[PBEsol ΔSCF on r2SCAN+rVV10 geometries] clean monoclinic HfO2(001) surface, surface Hf atom (bonded to 6 O, and to F of the adsorbate; 1.2 Å below the adsorbate-free surface's top heavy atom) beside reacted MoF6 (split into F4Mo (on Hf and O) and 2 × F (on Hf)), adsorbed at an areal density of 0.95/nm² (remark: its lab check passed, but had no case like this; the surface is metastable, as it has a lower form; other products may be lower; less sure for a transition metal in a compound): core-level Hf 4f7/2 binding-energy shift (relative to the substrate's own line) = 0.40 eV